Computed values

Task: estimate the r2SCAN result for an O atom (bonded to 2 In and 1 Ga; 2.69 Å from the defect) at interstitial H (charge +1; as a hydroxyl; nearest metals Ga at 2.5 Å, In at 2.6 Å, Ga at 2.6 Å, In at 2.7 Å and In at 2.8 Å) in a-InGaZnO (In:Ga:Zn = 3:2:1) (remark: such values missed their lab check; a learned potential made the glass).
Answer: ¹⁷O C_Q 4.80 MHz and asymmetry parameter of the nuclear quadrupole interaction 0.47

Q: What does HSE06 on r2SCAN geometries give for an O atom (bonded to 3 Ga; 2.76 Å from the defect) at an O vacancy holding one H (charge -1; as H on metal; the missing O was bonded to 3 Ga; nearest metals Ga at 1.9 Å, Ga at 2.1 Å, Ga at 2.4 Å, Ga at 2.7 Å and Ga at 3.4 Å) in amorphous In-Ga oxide (In:Ga = 1:2) (remark: such values missed their lab check; a learned potential made the glass; it may ionize in a larger cell; metals trap two of the electrons, and in HSE06 such forms are almost never as stable as charge +1)?
A: The ¹⁷O C_Q is 4.94 MHz.